DFT results

HSEsol predicts that Li on Ga's site next to O on N's site in wurtzite GaN [P63mc] (in its lowest form at each charge) (remark: not checked against measurements) has a (0/1+) thermodynamic transition level above the valence band edge of 0.13 eV, a pressure dependence of the (+1/0) level above E$_{V}$, d(E$_{T}$ − E$_{V}$)/dP of -8 meV/GPa and a ∂(E$_{CBM}$ − ε(+1/0))/∂P of 44 meV/GPa.
HISS predicts that a vacancy on the oxygen sublattice in baddeleyite-type hafnium oxide (O site surrounded by 4 Hf atoms averaging 2.20 Å away, m$_{tot}$(q = +1) = 1 μB, m$_{tot}$(q = 0) = 0 μB, q = +1 not in its ground-state configuration) (remark: the host also self-traps holes; such values missed their lab check) has a photoluminescence linewidth at 0 K for recombination of a valence-band hole with the defect in charge state 0 of 0.50 eV.
HSE06 on r2SCAN geometries gives the (111) CTB in indium phosphide [F-43m, No. 216] (rotational twin, ε$_{xx}$ = ε$_{yy}$ = +2% (x, y in the twin plane), one twin every 34 Å) (remark: not checked against measurements) a calculated energy gap E$_{g}$ of the pristine crystal (no fault) of 1.043 eV.
LAK on r2SCAN geometries predicts that an In atom (neighbours O at 2.16, 2.16, 2.20, 2.23, 2.27 and 2.27 Å; nearest metal In at 3.12 Å; 5.22 Å from the defect) at an O vacancy (charge +1; the missing O was bonded to 4 In; nearest metals In at 2.1 Å, In at 2.1 Å, In at 2.4 Å, In at 2.4 Å and Ga at 3.8 Å) in amorphous In-Ga oxide (In:Ga = 2:1) (remark: not checked against measurements; a learned potential made the glass; it may ionize in a larger cell; the isotropic part lacks core polarization) has a Fermi contact term for ¹¹⁵In of 49.5 MHz, a principal ¹¹⁵In hyperfine coupling constant of least magnitude of 48.0 MHz, a ¹¹⁵In hyperfine coupling tensor principal component (intermediate in magnitude) of 48.3 MHz and a ¹¹⁵In hyperfine coupling tensor principal component (largest in magnitude) of 52.2 MHz.
B2GP-PLYP-D3(BJ)//ωB97X-D3(BJ) gives the gas-phase dissociative ionization e⁻ + RhMe(CO)3 → RhMe(CO)2⁺ + CO + 2 e⁻ (remark: not checked against measurements) a thermodynamic threshold energy at 0 K of 9.62 eV.
ωB97M-V/SMD//B3LYP-D4 predicts that aqueous Ti–N bond cleavage by HF and H$_{3}$O⁺ in the Ti(OH)$_{3}$-NHTi(OH)$_{3}$ cluster model of an oxidized titanium nitride surface (microsolvated by 3 additional H2O, c(preassociated etchant) = 1 mol/L, entering ligand first adds to the metal center) (remark: this method missed its lab check; includes the metal's uptake of water; the metal may hold too few waters; forms with a further bridge, which can be much lower, were left out) has a ΔG(separated reactants → reactant complex) at 25 °C of -58.1 kJ/mol, a Gibbs free energy of the first transition state (Ti-F bond formation) relative to the separated reactants at 25 °C of -44.8 kJ/mol, a Gibbs free energy change from the separated reactants to the bond-intact intermediate bearing a new non-water ligand on the metal center at 25 °C of -95.9 kJ/mol, a relative free energy of TS2 at 25 °C (Ti-N cleavage, separated reactants taken as zero) of -75.0 kJ/mol and a relative free energy of the product complex (PC) at 25 °C, with the sum of the isolated reactants set to zero of -148.9 kJ/mol.
DFT-PBEsol gives substitutional C on Si sites at the (103)[010] symmetric tilt grain boundary of C11b-WSi$_{2}$ (A = 1.00 nm² per solute) (remark: not checked against measurements) a Rice-Wang strengthening energy per solute atom (positive = strengthening, negative = embrittling), solute in its most stable site on either fracture surface of -1.18 eV.
r2SCAN+rVV10//rev-vdW-DF2 predicts that the reaction Si2H6* → SiH3SiH2* + H* on Cu(111) (remark: the same calculation in rev-vdW-DF2 missed its lab check; an adsorbate has partly split; it probably has a faster way to split) has an E$_{a}$ from the adsorbed reactant of 0.11 eV.
PBEsol on r2SCAN geometries gives an extra Na atom in ordinary-density amorphous SiO$_{2}$ built by bond switching (averaged over cells with only the lowest-energy site of each counted) (remark: not checked against measurements; the glass is a bond-switching model; charge or spin leaves the guest in some cells) a (0/1+) thermodynamic transition level above the valence band edge of 5.17 eV.
HSE06 on r2SCAN+rVV10 geometries predicts that wurtzite Al0.67Sc0.33N with Be on 8.33% of the cation sites and O on 8.33% of the anion sites (stress-free, one quasi-random Al28Sc16Be4N44O4 cell, lowest unconstrained path found for polarization reversal in 48 formula units) (remark: not checked against measurements) has a transition-state energy for polarization switching, relative to the initial polar state of 47.0 meV per formula unit.
optB88-vdW//rev-vdW-DF2 gives SiH$_{2}$I_ads → SiHI_ads + H_ads on silicon-terminated Mo$_{5}$Si$_{3}$(110) (remark: not checked against measurements) a ΔE of reaction with adsorbates at infinite separation of -0.10 eV.
DFT-PBEsol predicts that vacancy-compensated Y-doped Hf$_{0.5}$Zr$_{0.5}$O$_{2}$ (monoclinic, P21/c) with 6.25% Y on cation sites and 1.56% vacancies on O sites (ε$_{xx}$ = ε$_{yy}$ = -1% referred to the polar phase's (001) plane, this phase's own lowest-energy orientation, one SQS realization, Hf$_{15}$Zr$_{15}$Y$_{2}$O$_{63}$) (remark: not checked against measurements) has a relative energy with respect to the ferroelectric Pca2_1 film of -32.2 meV per formula unit.
scalar-relativistic r2SCAN gives the Sc–Mo pair (neutral atoms, isolated) (unrestricted formalism, lowest electronic state obtained) (remark: spin-contaminated, so the true ground state's may differ) a net number of unpaired electrons at 2 Å of 3.
ωB97M-V/SMD//B3LYP-D4 predicts that the aqueous reaction Hf(OH)$_{3}$-OSi(OH)$_{3}$ + H$_{3}$PO$_{4}$ (Hf–O cleavage, Hf silicate cluster model) (3 extra explicit H2O, [etchant] = 1 M, incoming ligand coordinates to the metal first) (remark: this method missed its lab check; includes the metal's uptake of water; the metal may hold too few waters; forms with a further bridge, which can be much lower, were left out) has a ΔG(separated reactants → reactant complex) at 25 °C of -68.9 kJ/mol, a Gibbs free energy of the first transition state (Hf-O bond formation) relative to the separated reactants at 25 °C of -27.3 kJ/mol, a free-energy difference at 25 °C (first intermediate, with the bond intact and a non-water entering group attached to the metal, minus separated reactants) of -92.1 kJ/mol, a Gibbs energy of the 2nd intermediate with respect to the infinitely separated reactants at 25 °C (bond retained, new group other than water coordinated to the metal) of -61.6 kJ/mol, a G$_{rel}$ of the 3rd TS (Hf-O bond-breaking step, T = 25 °C, zero at isolated reactants) of -34.3 kJ/mol and a relative free energy of the product complex (PC) at 25 °C, with the sum of the isolated reactants set to zero of -58.3 kJ/mol.
r2SCAN+rVV10 gives the reaction MoCl5 → MoCl4* + Cl* at a full inhibitor layer of 1-hexene (bound by BuCHCH2 → C6H11* + ½ H2; 3.4 per nm²), less one molecule per cell, on bare W(110) slab (lateral cell area: 1.48 nm²) (remark: not checked against measurements; an unconfirmed saddle; the inhibitors move aside, over an unknown barrier) a TS energy relative to separated reactants of -2.63 eV, an energy barrier with respect to the adsorbed state of 0.09 eV and an increase in TS energy caused by the inhibitor, relative to the uninhibited surface, each at its best site of 4.13 eV.
RPBE//rev-vdW-DF2 predicts that CH$_{2}$C(CH$_{2}$)NH_ads → CH$_{2}$C(CH$_{2}$)N_ads + H_ads on silicon-terminated CoSi$_{2}$(111) has an E$_{a}$ from the adsorbed reactant of 1.03 eV.
HSE06-D3(BJ)//r2SCAN+rVV10 gives the reaction SiH3* + H* → SiH2* + H2(g) (elimination from an adsorbed fragment; the group's H leaves with the other site's H) at two bonded surface atoms (Ge-SiH3 and Ge-H) on H-covered Si(110) surface, apart from the reacting sites (1.25 nm² slab cell) (remark: not checked against measurements) a best-site reaction energy, products separated of 1.62 eV.
RPBE on rescaled PBEsol geometries gives the step edge parallel to [1-11] between (110) terraces of molybdenum disilicide (C11b structure, unreconstructed, one layer high, from the vicinal (4 3 -1) surface with terraces 13.7 Å wide, second lowest-energy edge termination in PBEsol at midway chemical potentials, whose least coordinated atom is Si with 5 neighbours, with 1 more Si atom per period than the crystal and its terraces would have) (remark: such dipoles came out smaller than the few measured ones) a step dipole moment per repeat unit (positive when it reduces the work function) of -0.632 D.
harmonic transition-state theory on RPBE//rev-vdW-DF2 gives the reaction AlCpCl2* → AlCpCl* + Cl* on Al/Ni-terminated NiAl(110) a log₁₀ of the forward rate constant k$_{f}$ (s⁻¹) at 200 °C of 8.6, a log₁₀ of the forward rate constant k$_{f}$ (s⁻¹) at 300 °C of 9.4, a log₁₀ of the forward rate constant k$_{f}$ (s⁻¹) at 400 °C of 9.9, a log10(k$_{rev}$/s⁻¹) at 300 °C, per site at unit coverages of 11.1 and a log10 of the reaction probability per gas-surface collision at 300 °C of -5.5.
HISS gives interstitial H in amorphous In-Ga-Zn oxide (In:Ga:Zn = 1:2:1) (171-atom sample no. 6, Fermi level at the conduction band minimum, against ½H2) (remark: a learned potential made the glass; the activation energy is too high, to judge by measurements) a combined formation (lowest) and long-range migration energy, E$_{f}$ + E$_{b}$, in the +1 charge state of 0.91 eV.
DFT (r2SCAN) predicts that an O atom (bonded to 1 In and 2 Ga; 2.91 Å from the defect) at interstitial H (charge -1; as H on metal; nearest metals In at 1.8 Å, In at 2.3 Å, Ga at 3.2 Å, Zn at 3.5 Å and Ga at 3.5 Å) in amorphous InGaZnO4 of low density (5.53 g/cm³) (remark: such values missed their lab check; a learned potential made the glass; usually not the lowest form at this charge) has a nuclear quadrupole coupling constant C_Q of ¹⁷O of 5.47 MHz and a η$_{Q}$ of 0.30.
scalar-relativistic PBE0 gives the C–Pb pair (neutral atoms, isolated) (lowest-lying state found, measured from the free-atom dissociation limit) (remark: not checked against measurements) a V(r = 0.5 Å) of 808.3 eV, a V(r = 0.6 Å) of 455.3 eV and a V(r = 0.7 Å) of 264.3 eV.
ωB97X-D3(BJ) gives gaseous P(vinyl)2⁻ (singlet, anion of: divinylphosphorus) a Hirshfeld charge on P of -0.26 e and a Hirshfeld charge on each vinyl ligand of -0.37 e.
r2SCAN with semicore states predicts that an O atom (bonded to 1 In and 3 Ga at 1.88 to 2.15 Å) in amorphous indium-gallium oxide (1:1 In:Ga) (pristine structure from quench run 1) (remark: such values missed their lab check; a learned potential made the glass) has a nuclear quadrupole coupling constant C_Q of ¹⁷O of -2.57 MHz.
PBEsol on r2SCAN+rVV10 geometries predicts that C2/m β-Ga$_{2}$O$_{3}$ as a free-standing (100) film of 6 cation layers (planes indexed in a 12.2 × 3.0 × 5.8 Å lattice, (2×1) surface mesh, loading of 1 H$_{2}$O/35 Å² on each face) (remark: not checked against measurements) has an energy relative to the bulk β (C2/m) phase and free H2O at 0 K of 54.0 meV per cation.
PBEsol on HSE06 geometries predicts that a vacancy of O in rutile TiO2 [P42/mnm] (charge +1, spin 1/2, about Cs symmetry, nucleus: Ti with 5 O at 1.75 to 1.98 Å, 2.84 Å from the atom with the most spin) (remark: not checked against measurements; the defect's images may have set the spin's place; its structure isn't quite that of the measured centre) has a ⁴⁷Ti quadrupolar coupling constant of 46.8 MHz.
optB88-vdW//rev-vdW-DF2 predicts that the reaction Mo(C6H6)2* + O* → Mo(cyclo[CCHCHCHCHCH])(C6H6)* + OH* on Mo(110) precovered with 4.6 O per nm² (simulation cell of 1.75 nm² in the surface plane) (remark: the same calculation in rev-vdW-DF2 missed its lab check on clean surfaces' barriers) has a reaction barrier referenced to the separately adsorbed reactants of 1.59 eV.
PBEsol on r2SCAN+rVV10 geometries predicts that an MFM capacitor at 0 V (ferroelectric: tetragonal P4mm PbTiO$_{3}$ (001), both electrodes: Pt (001)) (17 cation planes thick, ending in PbO, fcc Pt strained to fit the film, abrupt single-domain model, with Sr in place of all the outermost cations at its top interface, polarized toward the top interface) (remark: the same calculation in HSE06 missed its lab check; carriers spilled into the film in r2SCAN+rVV10, so barriers and fields reflect a pinned band edge, not the interface) has an n-type Schottky barrier with polarisation pointing away from the interface of 0.95 eV, an electron barrier Φ$_{e}$ at the interface with positive bound polarization charge of -0.30 eV, a hole SBH at the interface on the tail side of the polarization vector of 0.68 eV and a hole Schottky barrier height with polarization pointing toward the interface of 1.93 eV.
DFT-PBEsol gives vacancy-compensated Ba-doped Pca2₁ HfO$_{2}$, Ba on 9.38% of cation sites and vacancies on 4.69% of O sites (0 GPa, Hf$_{29}$Ba$_{3}$O$_{61}$ quasirandom supercell, single configuration) (remark: a more distorted form of the stress-free polar phase is lower) a mean static dielectric constant at fixed strain of 23.7, a κ along the long axis a (static, fixed strain) of 21.7, a clamped static relative permittivity along b of 24.7 and a clamped static relative permittivity along the polar axis c of 24.5.
r2SCAN+rVV10 predicts that the reaction Zn* + TiF4(g) → [1 Ti in Zn's place, with 2 F adsorbed]* + ZnF2(g) at a top Zn atom (originally bonded to 3 O) on clean (10-10)-oriented slab of wurtzite ZnO (lateral cell area of 1.34 nm²) (remark: not checked against measurements) has an energy change of the conversion reaction of 0.06 eV.
ωB97M-V//ωB97X-D3(BJ) predicts that the bimolecular gas-phase exchange TiI4 + Al(C2H5)3 → Ti(C2H5)I3 + Al(C2H5)2I (remark: not checked against measurements) has a TS enthalpy at 298 K relative to separated reactants (singlet pathway, step 1 of 2) of -13.1 kJ/mol.
transition-state theory on optB88-vdW//r2SCAN+rVV10 (no better than guessing on published processes) predicts that the initial uptake of tetrakis(dimethylamido)hafnium after the inhibitor acetylacetone (enol) (100 Pa; a layer with a one-molecule gap in each cell wherever it stays) on bare molybdenum(110) versus amorphous HfO$_{2}$, OH coverage 6.7 nm⁻² (at 10 Pa precursor) (remark: r2SCAN+rVV10 missed its lab check on sticking probabilities; first steps on ideal surfaces, not a film's selectivity; one patch of a glass that a learned potential made; the limits are for a further step that takes 1 s or no time; this approach missed its lab check on selectivity; uptake on HfO2 is rough; uptake on Mo(110) is rough) has a lower bound on log10(r$_{uptake}$ on Mo(110) / r$_{uptake}$ on HfO$_{2}$) at 150 °C of -3.7, a lower bound on log10(r$_{uptake}$ on Mo(110) / r$_{uptake}$ on HfO$_{2}$) at 250 °C of -3.0, a lower bound on log10(r$_{uptake}$ on Mo(110) / r$_{uptake}$ on HfO$_{2}$) at 350 °C of -2.4, an upper limit of log10 of the uptake rate on Mo(110) over that on HfO$_{2}$ at 150 °C of 7.0, an upper limit of log10 of the uptake rate on Mo(110) over that on HfO$_{2}$ at 250 °C of 5.7 and an upper limit of log10 of the uptake rate on Mo(110) over that on HfO$_{2}$ at 350 °C of 4.8.